First-principles data

compound; symmetry; case; functional; remark; result
Co5 Mg2 Ru3 Zr6; Pm; -; r2SCAN; -; "Ru–neighbour distance averaged over the 8 closest atoms 2.772 angstrom; Co–neighbour distance averaged over the 8 closest atoms 2.748 angstrom"
In1 Pt1 Rh2(100) surface; I4/mmm; 4.0 Å slab; HISS; -; electron work function 4.90 eV
N2 P1 U2(11-20) surface; P-3m1; 7.5 Å slab; LDA; -; "density of states within about 0.2 eV of the Fermi energy 1.883 states/eV per atom; spin polarisation near the Fermi level 65.35 %; highest spin moment of any atom 0.919 Bohr magnetons"
Cs2Mn3Te4; Ibam; neutral Cs vacancy, 36-atom cell; AM05; not the ground state; computed ε(lowest unoccupied) − ε(highest occupied) 0.000 eV